DFT results

## C6H6NBr (P21/m)
r²SCAN+rVV10 results
shear modulus: 5.1 GPa
Young's modulus: 13.2 GPa
Poisson ratio: 0.30
density: 1.88 g/cm³
hydrostatic bulk modulus: 10.5 GPa
universal anisotropy index: 5.9